{"formula": "Si2SnGe", "sg": "P4/mmm", "xc": "r2SCAN", "remark": "doubtful", "mixing energy relative to SiSn and SiGe in the Fm-3m structure [meV/atom]": 53.27}
{"formula": "Si4Sn3Ge", "sg": "Pm-3m", "xc": "AM05", "remark": "doubtful: it includes the strain energy of another functional's geometry", "mixing energy relative to SiSn and SiGe in the Fm-3m structure [meV/atom]": 36.87}